perovskite-phase CaTiO$_3$ with Zn occupying 1 of the Ca sites in 8 formula units, zero-stress equilibrium, Pm structure, pseudocubic a ≤ b ≤ c by PBEsol on r2SCAN+rVV10 geometries (remark: not checked against measurements) => avg. Ti Born effective charge (BEC, aa component) 6.75 e, mean titanium dynamical effective charge along the b axis 6.69 e, Born effective charge along c averaged over all Ti ions 5.97 e, avg. O Born effective charge (BEC, aa component) -3.06 e, mean oxygen dynamical effective charge along the b axis -3.04 e, Born effective charge along c averaged over all O ions -2.81 e
rutile TiO2 with 2 Zn for Ti and 4 Ta for Ti in 12 formula units, lowest arrangement found, stress-free, space group Cmmm, the ideal rutile cell's axes a ≤ b by PBEsol on r2SCAN+rVV10 geometries (remark: not checked against measurements) => avg. Ti Born effective charge (BEC, aa component) 5.86 e, mean titanium dynamical effective charge along the b axis 5.86 e, Born effective charge along c averaged over all Ti ions 7.20 e, avg. Ta Born effective charge (BEC, aa component) 7.85 e, mean tantalum dynamical effective charge along the b axis 7.85 e, Born effective charge along c averaged over all Ta ions 7.27 e
CaTiO$_3$-based perovskite alloy with 4 Nd on the Ca sublattice and 4 Al on the Ti sublattice per 8 formula units, space group P1, single quasi-random configuration, relaxed stress-free cell, referred to pseudocubic axes a ≤ b ≤ c by PBEsol on r2SCAN+rVV10 geometries (remark: not checked against measurements) => avg. Ti Born effective charge (BEC, aa component) 5.94 e, mean titanium dynamical effective charge along the b axis 5.82 e, Born effective charge along c averaged over all Ti ions 6.00 e, avg. Al Born effective charge (BEC, aa component) 3.37 e, mean aluminum dynamical effective charge along the b axis 3.38 e, Born effective charge along c averaged over all Al ions 3.38 e
anatase TiO2 with 3 B for Ti and 1 interstitial B in 16 formula units, lowest arrangement found, stress-free, space group P1, the ideal anatase cell's axes a ≤ b by PBEsol on r2SCAN+rVV10 geometries (remark: not checked against measurements) => avg. Ti Born effective charge (BEC, aa component) 5.80 e, mean titanium dynamical effective charge along the b axis 5.44 e, Born effective charge along c averaged over all Ti ions 5.49 e, avg. B Born effective charge (BEC, aa component) 3.04 e, mean boron dynamical effective charge along the b axis 2.48 e, Born effective charge along c averaged over all B ions 2.91 e
anatase TiO2 with 4 V for Ti and 1 Ti vacancy in 12 formula units, lowest arrangement found, stress-free, space group P1, the ideal anatase cell's axes a ≤ b by PBEsol on r2SCAN+rVV10 geometries (remark: not checked against measurements) => avg. Ti Born effective charge (BEC, aa component) 6.44 e, mean titanium dynamical effective charge along the b axis 6.32 e, Born effective charge along c averaged over all Ti ions 5.74 e, avg. V Born effective charge (BEC, aa component) 6.23 e, mean vanadium dynamical effective charge along the b axis 6.05 e, Born effective charge along c averaged over all V ions 5.32 e
Ruddlesden-Popper Sr$_5$Ti$_4$O$_{13}$ supercell (2 f.u.) in which Ca replaces 1 of the Sr atoms, at zero stress, P1 phase, undistorted RP axes with a ≤ b by PBEsol on r2SCAN+rVV10 geometries (remark: not checked against measurements) => avg. Ti Born effective charge (BEC, aa component) 7.14 e, mean titanium dynamical effective charge along the b axis 7.11 e, Born effective charge along c averaged over all Ti ions 6.40 e, avg. O Born effective charge (BEC, aa component) -3.15 e, mean oxygen dynamical effective charge along the b axis -3.14 e, Born effective charge along c averaged over all O ions -2.99 e
rutile TiO2 with 1 In for Ti and 1 interstitial H in 16 formula units, lowest arrangement found, stress-free, space group P1, the ideal rutile cell's axes a ≤ b by PBEsol on r2SCAN+rVV10 geometries (remark: not checked against measurements; the rutile cell can't hold a distortion that may lower it) => avg. Ti Born effective charge (BEC, aa component) 5.95 e, mean titanium dynamical effective charge along the b axis 6.04 e, Born effective charge along c averaged over all Ti ions 7.35 e, avg. In Born effective charge (BEC, aa component) 3.88 e, mean indium dynamical effective charge along the b axis 3.94 e, Born effective charge along c averaged over all In ions 3.92 e